Computed values

According to HSE06+D3(BJ), CI3F [Pnma] (under 4.5 GPa) has a calculated E_g^dir of 2.610 eV and a reciprocal of the direction-averaged inverse hole effective mass of 0.728 m_0. At the rev-vdW-DF2 level, PSeSN3Cl2 [P-1] (cell parameters taken from VSeSN3Cl2) shows a reciprocal of the direction-averaged inverse hole effective mass of 0.891 m_0. At the MACE-MPA-0 (machine-learned potential) level, InAl3P2Sb2 [Cmm2] shows an enthalpy of formation of -0.28 eV/atom. According to rVV10, beta-InSe (uniaxial [0001] strain of -2%) has a wavenumber of the lowest-lying optical phonon at the Brillouin zone centre (negative if imaginary) of 19.33 1/cm. According to PET-OMat-S (machine-learned potential), AlB2 [P6/mmm] has a volume per atom of 8.6 Å³/atom. According to HSE06 hybrid DFT, InAl2GaP3Sb [Imm2] has a volume per atom of 23.7 Å³/atom. According to OFR2, Nb2CSe2 [R-3m] ((0001) in-plane biaxial strain of -1%) (remark: doubtful: the average over energy may be far from the value at the Fermi level itself, and can even change the other way) has a density of states within about 0.2 eV of the Fermi energy of 0.219 states/eV per atom. According to r2SCAN meta-GGA, Ta5Cr4 [I4/mmm] ((110) in-plane biaxial strain of -3%) has a volume per atom of 14.7 Å³/atom. According to HSE06+D3, MgAl2SnO6 [P-3m1] has a calculated E_g^dir of 1.652 eV and a median energy of optical transitions of 12.75 eV. According to PET-OMat-S (machine-learned potential), Fe3Sn4 [C2/m] has a Hill shear modulus of 49.08 GPa, an E_VRH of 122.9 GPa, a ν_VRH of 0.253, a polycrystalline longitudinal elastic wave velocity v_l of 4.274 km s⁻¹, a transverse sound velocity v_t of the polycrystalline aggregate of 2.459 km s⁻¹ and a θ_D^el of 305.9 K. At the GGA-PBEsol level, MnCuZn6 [P4/mmm] (+1% biaxial strain in the (001) plane) shows a density of states within about 0.2 eV of the Fermi energy of 0.338 states/eV per atom, a DOS spin polarization near E_F of -23.12 %, a maximum local spin moment of 2.981 Bohr magnetons, a strain energy of 0.820 meV/atom and a direction-averaged in-plane stress σ_ip (positive for tension) of 0.908 GPa. At the MS-PBEl level, La3TiSb5 [P6_3/mcm] (uniaxial [11-20] strain of -1%) (remark: doubtful) shows a density of states within about 0.4 eV of the Fermi energy of 0.404 states/eV per atom. According to evGW@r²SCAN, Ge4Se3Te [Pm] has a calculated band-gap energy of 1.03 eV. According to HSE06 hybrid DFT, B-Ta2O5 (uniaxial strain ∥ [100]: +2.25%, transverse dimensions constant) has a calculated band-gap energy of 4.46 eV. Experimentally, unstrained Ta2O5 (orthorhombic) has a band gap of 4.1 eV. According to DFT-LDA, Mn3HgS2Se2 [R3m] has a magnetization M of 1.86 μ_B/atom. At the r2SCAN meta-GGA level, MoAg [R-3m] shows a unit-cell parameter a of 2.754 Å, a c-axis lattice parameter of 14.87 Å, a density ρ of 10.39 g cm⁻³ and an average nearest-neighbor distance of 2.754 Å. According to vdW-DF3-opt2, Ta2SiGe [Pmc21] (remark: doubtful: it includes the strain energy of another functional's geometry) has an enthalpy of formation of -0.20 eV/atom. According to optB88-vdW, Sb2InSn [P4/mmm] has a volume per atom of 30.4 Å³/atom. At the DFT-LDA level, Pb2In2S3Po2 [P-3m1] shows an enthalpy of formation of -0.40 eV/atom. According to SevenNet-0 (machine-learned potential), SmCo2P2 [I4/mmm] (-1.6% uniaxial strain along [001]) has a strain energy of 1.071 meV/atom and a uniaxial normal stress (compression negative) of -1.556 GPa. According to GGA-PBEsol, WP4 [C2/c] has a wavenumber of the lowest-lying optical phonon at the Brillouin zone centre (negative if imaginary) of 122.3 1/cm. According to r2SCAN meta-GGA, Zr2Co2Ni [Immm] ((001) in-plane biaxial strain of -1.6%) has a density of states within about 0.2 eV of the Fermi energy of 1.074 states/eV per atom, a strain energy of 4.841 meV/atom and a direction-averaged in-plane stress σ_ip (positive for tension) of -3.495 GPa. According to SevenNet-0+D3(BJ) (machine-learned potential), Zr4O4TeS3 [I4mm] has a volume per atom of 16.1 Å³/atom. According to DFT-LDA, Mn2CoSi [F-43m] (cell parameters taken from Mn2CoZn) has a magnetization M of 0.75 μ_B/atom.